Simulation summary

| Formula | Space group | Method | Remark | E_form [eV/atom] |
|---|---|---|---|---|
| Cu12Al3Ag | C2/m | GGA-PBEsol | doubtful: it relaxed to a cell whose proportions differ from the given one's by over 8% | -0.12 |